Computed values

HSE06 with spin–orbit coupling run on Bi2PdO4 (space group P4/ncc, #130), electron transport finished: peak relaxation-time-normalized power factor at 300 K = 6.3 ×10¹⁰ W/(m K² s), peak relaxation-time-normalized power factor at 600 K = 19 ×10¹⁰ W/(m K² s), peak relaxation-time-normalized power factor at 900 K = 33 ×10¹⁰ W/(m K² s)